First-principles data

MACE-MPA-0 (machine-learned potential) predicts that a Li atom occupying a Hg lattice site in AgHg<sub>2</sub>InTe<sub>4</sub> (I-42m) (1 in 8) has a substitution energy E<sub>sub</sub> of -1.25 eV.

DFT-r2SCAN gives Nb substituting for Ti in tetragonal SrTiO3 (I4/mcm) (1 in 8) a substitution energy E<sub>sub</sub> of 1.34 eV.

DFT-r2SCAN predicts that a Si atom occupying an As lattice site (site 2 of 6) in In<sub>6</sub>AlAs<sub>6</sub>Sb (Cm) (1 in 18) has a substitution energy E<sub>sub</sub> of 1.62 eV.

r²SCAN+rVV10 gives a Ni atom occupying a Zn lattice site (5-fold site) in Sr<sub>2</sub>Au<sub>4</sub>AgZn<sub>3</sub> (C222) (1 in 9) (remark: doubtful: it includes the strain energy of another functional's geometry) a substitution energy E<sub>sub</sub> of 0.86 eV.

DFT-r2SCAN gives a Li atom occupying a Mg lattice site in MgPt<sub>6</sub>Pd (Fm-3m) (1 in 4) (remark: doubtful) a substitution energy E<sub>sub</sub> of 0.65 eV.

HSE06+D3(BJ) predicts that an I atom occupying a S lattice site in Zr<sub>3</sub>SSe<sub>4</sub>Te (P3m1) (1 in 4) has a substitution energy E<sub>sub</sub> of 0.87 eV.

PET-OMAD-S (machine-learned potential) predicts that a Zn atom occupying an Al lattice site (8-fold site) in NbCo<sub>2</sub>Al<sub>3</sub> (P4/mmm) (1 in 12) has a substitution energy E<sub>sub</sub> of 1.05 eV.

DFT-PBEsol gives Ta substituting for Hf (4-fold site) in Hf2Ti6C5 (Cm) (1 in 4) a substitution energy E<sub>sub</sub> of -0.12 eV.

DFT-r2SCAN predicts that Cu substituting for Mn in V2MoMn (P4/mmm) (1 in 8) has a substitution energy E<sub>sub</sub> of 0.70 eV.

DFT-PBEsol gives a Cu atom occupying a Mg lattice site (14-fold site) in Mg<sub>5</sub>PdAl (P4/mmm) (1 in 20) a substitution energy E<sub>sub</sub> of 0.46 eV.

r²SCAN+rVV10 predicts that a Cr atom occupying an Al lattice site in beta1-Cu<sub>3</sub>Al (1 in 8) (remark: doubtful) has a substitution energy E<sub>sub</sub> of 1.47 eV.

DFT-PBEsol gives a Pd atom occupying a Pt lattice site in Pt<sub>2</sub>NiCu<sub>3</sub> (C2/m) (1 in 12) a substitution energy E<sub>sub</sub> of 0.19 eV.